First-principles data

With r²SCAN, we obtain for a neutral O vacancy (5-fold site) in LaCuO3 (Imma) (40-atom cell) a density of states within about 0.4 eV of the Fermi level of 0.235 states/eV per atom.
With r2SCAN+D3(BJ), we obtain for CaNbO3 (Pnma) (remark: doubtful: it includes the strain energy of another functional's geometry) a formation energy of -3.10 eV/atom.
With PBEsol+DMFT, we obtain for FePtCu2 (No. 99) a largest lasting moment of a d shell in the paramagnet of 2.414 μB and a largest instantaneous moment of a d shell of 2.676 μB.
Calculations on Pb substituting for Sc in CaScCuS3 (Cmcm) (1 in 6) with PBEsol yield a substitution energy of 5.12 eV.
With MACE-MPA-0 (machine-learned potential), we obtain for the neutral Fe self-interstitial (Fe_i) in FeSb4 (No. 20) (30-atom supercell, Fe-rich conditions) a formation energy of 0.65 eV.
Calculations on a Mg-on-Cd substitution (Mg_Cd) in CdAs2 (No. 98) (1 of 8 replaced) with r²SCAN yield a substitution energy of -0.81 eV.
Calculations on the (100) surface of MoCoNi2Si5 (I-4m2) (7.5 Å film) with HISS (remark: doubtful: it includes the strain energy of another functional's geometry) yield a surface energy of 1.96 J/m2.
With r²SCAN, we obtain for a Zn-on-Ag substitution (Zn_Ag) in Hf2AgCu (No. 99) (1 of 8 replaced) a lattice constant a of 3.330 Å, a lattice constant c of 6.475 Å, a mean distance from the doped site to its 9 nearest neighbours of 2.783 Å and a change in volume per atom of -0.409 %.